The point defect H<sub>i</sub> in zinc-blende aluminium antimonide (defect charge +1, carrier-phonon scattering not included) was studied in r²SCAN + T-matrix and Boltzmann transport (remark: this method missed its lab check on dopants that give free carriers; the defect's scattering is probably a little low; rough, as an atom is too loosely held to be harmonic), where its lattice thermal conductivity κ<sub>L</sub> (300 K, 1e17 defects/cm³) equals 62.8 W/m·K, its κ<sub>lat</sub>(300 K) at a defect concentration of 1×10¹⁸ cm⁻³ equals 62.2 W/m·K, its lattice thermal conductivity at 300 K for a defect concentration of 1 × 10¹⁹ cm⁻³ equals 57.7 W/m·K, its lattice thermal conductivity at 300 K for a defect concentration of 1 × 10²⁰ cm⁻³ equals 38.3 W/m·K and its phonon thermal conductivity at 300 K and a defect density of 1 × 10²¹ cm⁻³ equals 16.1 W/m·K. Within r²SCAN + T-matrix and Boltzmann transport, the point defect Se<sub>O</sub> in cassiterite (stannic oxide) (neutral charge state, relaxed off-site Se, defect density 1e20 cm^-3, orientation-averaged) (remark: this method missed its lab check) is found to have a phonon thermal conductivity at 300 K with mean free paths limited to 20 nm by boundary scattering of 9.67 W/m·K, a phonon thermal conductivity at 300 K with mean free paths limited to 100 nm by boundary scattering of 16.4 W/m·K and a phonon thermal conductivity at 300 K with mean free paths limited to 1000 nm by boundary scattering of 24.7 W/m·K. The point defect P<sub>i</sub> in wurtzite gallium(III) nitride [P6<sub>3</sub>mc] (charge state 0, 1 unpaired electron, defect density 1e20 cm⁻³, isotropic average) was studied in PBEsol (partly with r²SCAN force constants) + T-matrix and Boltzmann transport (remark: the same calculation in r2SCAN missed its lab check; leaves out scattering by the defect's spin or reorientation; from a small supercell, whose images affect the defect strongly), where its phonon thermal conductivity at 300 K with mean free paths limited to 20 nm by boundary scattering equals 14.3 W/m·K, its phonon thermal conductivity at 300 K with mean free paths limited to 100 nm by boundary scattering equals 28.8 W/m·K and its phonon thermal conductivity at 300 K with mean free paths limited to 1000 nm by boundary scattering equals 51.6 W/m·K. Within HSE06 (partly with r²SCAN force constants) + T-matrix and Boltzmann transport, the point defect Co<sub>Ga</sub> in IGZO [R3m] (ordered structure, neutral charge state, 2 unpaired electrons, defect concentration 1×10²⁰ cm⁻³) (remark: the same calculation in r2SCAN missed its lab check; leaves out scattering by the defect's spin or reorientation; the real, disordered material conducts heat much less well) is found to have a κ<sub>ph</sub>(300 K) along c of 17.6 W/m·K. Within PBEsol (partly with r²SCAN force constants) + T-matrix and Boltzmann transport, the point defect Cr<sub>Ga</sub> in corundum-type gallia (neutral defect with 3 unpaired electrons, directionally averaged) (remark: the same calculation in r2SCAN missed its lab check; leaves out scattering by the defect's spin or reorientation) is found to have a lattice thermal conductivity κ<sub>L</sub> (300 K, 1e17 defects/cm³) of 15.3 W/m·K, a κ<sub>lat</sub>(300 K) at a defect concentration of 1×10¹⁸ cm⁻³ of 15.2 W/m·K, a lattice thermal conductivity at 300 K for a defect concentration of 1 × 10¹⁹ cm⁻³ of 15.2 W/m·K, a lattice thermal conductivity at 300 K for a defect concentration of 1 × 10²⁰ cm⁻³ of 14.9 W/m·K and a phonon thermal conductivity at 300 K and a defect density of 1 × 10²¹ cm⁻³ of 13.0 W/m·K. The point defect H<sub>C</sub> in 4H-carborundum [P6<sub>3</sub>mc] (4H, C k site, -1 charge state, off-center H, free-carrier scattering neglected, defect concentration 1×10²⁰ cm⁻³, directionally averaged) was studied in PBEsol (partly with r²SCAN force constants) + T-matrix and Boltzmann transport (remark: the same calculation in r2SCAN missed its lab check on dopants that give free carriers; the defect's scattering is probably a little low; from a small supercell, whose images affect the defect strongly; rough, as a distortion around the defect is nearly unstable), where its lattice thermal conductivity κ<sub>L</sub> at 300 K including only the force-constant perturbation of the defect equals 98.4 W/m·K. Within HSE06 (partly with r²SCAN force constants) + T-matrix and Boltzmann transport, the point defect N<sub>i</sub> in zinc-blende boron monophosphide [F-43m] (1×10²⁰ cm⁻³ of defects in the -1 charge state, neglecting phonon-carrier scattering) (remark: the same calculation in r2SCAN missed its lab check on dopants that give free carriers; may not be converged in the phonon mesh; from a small supercell, whose images affect the defect strongly; rough, as an atom is too loosely held to be harmonic) is found to have a κ<sub>L</sub> (300 K, massless defect, IFC perturbation only) of 256 W/m·K. Within PBEsol (partly with r²SCAN force constants) + T-matrix and Boltzmann transport, the point defect Al<sub>i</sub> in cubic indium(III) phosphide [F-43m] (q = +2, 1 unpaired spin, without phonon-carrier scattering) (remark: the same calculation in r2SCAN missed its lab check on dopants that give free carriers; the defect's scattering is probably a little low; leaves out scattering by the defect's spin or reorientation) is found to have a lattice thermal conductivity κ<sub>L</sub> (300 K, 1e17 defects/cm³) of 51.0 W/m·K, a κ<sub>lat</sub>(300 K) at a defect concentration of 1×10¹⁸ cm⁻³ of 49.8 W/m·K, a lattice thermal conductivity at 300 K for a defect concentration of 1 × 10¹⁹ cm⁻³ of 41.4 W/m·K, a lattice thermal conductivity at 300 K for a defect concentration of 1 × 10²⁰ cm⁻³ of 22.6 W/m·K and a phonon thermal conductivity at 300 K and a defect density of 1 × 10²¹ cm⁻³ of 11.4 W/m·K. Within PBEsol (partly with r²SCAN force constants) + T-matrix and Boltzmann transport, the point defect Sr<sub>Zn</sub> in wurtzite zinc(II) oxide [P6<sub>3</sub>mc] (charge state 0, defect concentration 1×10²⁰ cm⁻³, orientational average) (remark: the same calculation in r2SCAN missed its lab check) is found to have a phonon thermal conductivity at 300 K with mean free paths limited to 20 nm by boundary scattering of 8.80 W/m·K, a phonon thermal conductivity at 300 K with mean free paths limited to 100 nm by boundary scattering of 15.2 W/m·K and a phonon thermal conductivity at 300 K with mean free paths limited to 1000 nm by boundary scattering of 21.9 W/m·K. Within r²SCAN + T-matrix and Boltzmann transport, Sn on P's site in zinc-blende AlP [F-43m] (charge +1, 2 unpaired electrons, no free-carrier scattering, 1e20 defects/cm³) (remark: this method missed its lab check on dopants that give free carriers; leaves out scattering by the defect's spin or reorientation; rough, as its electronic state depends on the k-points) is found to have a LTC at 300 K with the defect modelled solely by its mass difference ΔM of 47.7 W/m·K. Within HSE06 (partly with r²SCAN force constants) + T-matrix and Boltzmann transport, the point defect Ru<sub>In</sub> in bixbyite indium sesquioxide [Ia-3] (In site of S<sub>6</sub> symmetry, q = +2, 3 unpaired e⁻, no free-carrier scattering) (remark: the same calculation in r2SCAN missed its lab check on dopants that give free carriers; the defect's scattering is probably a little low; leaves out scattering by the defect's spin or reorientation; the change in the bonds probably reaches beyond the atoms calculated) is found to have a lattice thermal conductivity κ<sub>L</sub> (300 K, 1e17 defects/cm³) of 12.8 W/m·K, a κ<sub>lat</sub>(300 K) at a defect concentration of 1×10¹⁸ cm⁻³ of 12.7 W/m·K, a lattice thermal conductivity at 300 K for a defect concentration of 1 × 10¹⁹ cm⁻³ of 12.6 W/m·K, a lattice thermal conductivity at 300 K for a defect concentration of 1 × 10²⁰ cm⁻³ of 11.8 W/m·K and a phonon thermal conductivity at 300 K and a defect density of 1 × 10²¹ cm⁻³ of 8.55 W/m·K. The point defect W<sub>Ge</sub> in rutile germanium oxide [P4<sub>2</sub>/mnm] (direction-averaged, q = +2, n<sub>def</sub> = 1e20 cm⁻³, carrier-phonon scattering not included) was studied in PBEsol (partly with r²SCAN force constants) + T-matrix and Boltzmann transport (remark: the same calculation in r2SCAN missed its lab check on dopants that give free carriers; rough, as a distortion around the defect is nearly unstable), where its LTC at 300 K with the defect modelled solely by its mass difference ΔM equals 35.0 W/m·K. The point defect Ba<sub>C</sub> in carbon [Fd-3m] (charge state +2, 2 unpaired electrons, free-carrier scattering neglected, defect concentration 1 × 10²⁰ cm⁻³) was studied in HSE06 (partly with r²SCAN force constants) + T-matrix and Boltzmann transport (remark: the same calculation in r2SCAN missed its lab check on dopants that give free carriers; leaves out scattering by the defect's spin or reorientation; from a small supercell, whose images affect the defect strongly), where its LTC at 300 K with the defect modelled solely by its mass difference ΔM equals 549 W/m·K and its lattice thermal conductivity κ<sub>L</sub> at 300 K including only the force-constant perturbation of the defect equals 536 W/m·K. The point defect Rh<sub>Si</sub> in beta-trisilicon tetranitride (1×10²⁰ cm⁻³ of defects in the +1 charge state, neglecting phonon-carrier scattering) was studied in HSE06 (partly with r²SCAN force constants) + T-matrix and Boltzmann transport (remark: the same calculation in r2SCAN missed its lab check on dopants that give free carriers; the defect's scattering is probably a little low; may not be converged in the phonon mesh; this method makes the pure crystal's conductivity far too high), where its in-plane (⊥ c) lattice thermal conductivity at 300 K equals 49.4 W/m·K and its κ<sub>ph</sub>(300 K) along c equals 88.5 W/m·K. The point defect Fe<sub>Al</sub> in α-aluminium oxide (charge state +1, 2 unpaired electrons, free-carrier scattering neglected, defect concentration 1 × 10²⁰ cm⁻³, directionally averaged) was studied in r²SCAN + T-matrix and Boltzmann transport (remark: this method missed its lab check on dopants that give free carriers; leaves out scattering by the defect's spin or reorientation; the change in the bonds probably reaches beyond the atoms calculated), where its LTC at 300 K with the defect modelled solely by its mass difference ΔM equals 36.4 W/m·K. Within r²SCAN + T-matrix and Boltzmann transport, the point defect Si<sub>Zn</sub> in zinc-blende ZnSe (1×10²⁰ cm⁻³ of defects in the +2 charge state, neglecting phonon-carrier scattering) (remark: this method missed its lab check on dopants that give free carriers) is found to have a LTC at 300 K with the defect modelled solely by its mass difference ΔM of 17.0 W/m·K. Within PBEsol (partly with r²SCAN force constants) + T-matrix and Boltzmann transport, the point defect H<sub>i</sub> in zinc-blende gallium(III) antimonide (defect charge -1, carrier-phonon scattering not included) (remark: the same calculation in r2SCAN missed its lab check on dopants that give free carriers; the defect's scattering is probably a little low; from a small supercell, whose images affect the defect strongly; the host's gap nearly or wholly closes in this functional) is found to have a lattice thermal conductivity κ<sub>L</sub> (300 K, 1e17 defects/cm³) of 29.9 W/m·K, a κ<sub>lat</sub>(300 K) at a defect concentration of 1×10¹⁸ cm⁻³ of 29.3 W/m·K, a lattice thermal conductivity at 300 K for a defect concentration of 1 × 10¹⁹ cm⁻³ of 25.4 W/m·K, a lattice thermal conductivity at 300 K for a defect concentration of 1 × 10²⁰ cm⁻³ of 14.9 W/m·K and a phonon thermal conductivity at 300 K and a defect density of 1 × 10²¹ cm⁻³ of 6.27 W/m·K. Within PBEsol (partly with r²SCAN force constants) + T-matrix and Boltzmann transport, the point defect Ti<sub>Al</sub> in w-aluminium nitride (q = -1, S = 2/2, without phonon–carrier scattering, orientational average) (remark: the same calculation in r2SCAN missed its lab check on dopants that give free carriers; the defect's scattering is probably a little low; leaves out scattering by the defect's spin or reorientation) is found to have a lattice thermal conductivity κ<sub>L</sub> (300 K, 1e17 defects/cm³) of 312 W/m·K, a κ<sub>lat</sub>(300 K) at a defect concentration of 1×10¹⁸ cm⁻³ of 305 W/m·K, a lattice thermal conductivity at 300 K for a defect concentration of 1 × 10¹⁹ cm⁻³ of 260 W/m·K, a lattice thermal conductivity at 300 K for a defect concentration of 1 × 10²⁰ cm⁻³ of 144 W/m·K and a phonon thermal conductivity at 300 K and a defect density of 1 × 10²¹ cm⁻³ of 53.1 W/m·K. Within HSE06 (partly with r²SCAN force constants) + T-matrix and Boltzmann transport, the point defect Mn<sub>i</sub> in zinc-blende gallium(III) arsenide (charge state +2, 5 unpaired electrons, free-carrier scattering neglected, defect concentration 1 × 10²⁰ cm⁻³) (remark: the same calculation in r2SCAN missed its lab check on dopants that give free carriers; the defect's scattering is probably a little low; leaves out scattering by the defect's spin or reorientation) is found to have a κ<sub>L</sub> (300 K, massless defect, IFC perturbation only) of 33.9 W/m·K. The point defect B<sub>i</sub> in elemental silicon-I (1×10²⁰ cm⁻³ of defects in the -1 charge state, neglecting phonon-carrier scattering) was studied in r²SCAN + T-matrix and Boltzmann transport (remark: this method missed its lab check on dopants that give free carriers; rough, as its electronic state depends on the k-points), where its phonon thermal conductivity at 300 K with mean free paths limited to 20 nm by boundary scattering equals 12.4 W/m·K, its phonon thermal conductivity at 300 K with mean free paths limited to 100 nm by boundary scattering equals 22.7 W/m·K and its phonon thermal conductivity at 300 K with mean free paths limited to 1000 nm by boundary scattering equals 35.5 W/m·K. Vanadium on the indium site in hexagonal indium(III) nitride (direction-averaged, q = +2, n<sub>def</sub> = 1e20 cm⁻³, carrier-phonon scattering not included) was studied in r²SCAN + T-matrix and Boltzmann transport (remark: this method missed its lab check on dopants that give free carriers; the defect's scattering is probably a little low; the change in the bonds probably reaches beyond the atoms calculated), where its phonon thermal conductivity at 300 K with mean free paths limited to 20 nm by boundary scattering equals 9.14 W/m·K, its phonon thermal conductivity at 300 K with mean free paths limited to 100 nm by boundary scattering equals 19.0 W/m·K and its phonon thermal conductivity at 300 K with mean free paths limited to 1000 nm by boundary scattering equals 36.0 W/m·K. Within r²SCAN + T-matrix and Boltzmann transport, the point defect H<sub>As</sub> in ZB indium(III) arsenide (1×10²⁰ cm⁻³ neutral defects, hydrogen relaxed off-site into a vacancy–interstitial-like configuration) (remark: this method missed its lab check; the host's gap nearly or wholly closes in this functional) is found to have a LTC at 300 K with the defect modelled solely by its mass difference ΔM of 20.8 W/m·K and a lattice thermal conductivity κ<sub>L</sub> at 300 K including only the force-constant perturbation of the defect of 9.15 W/m·K.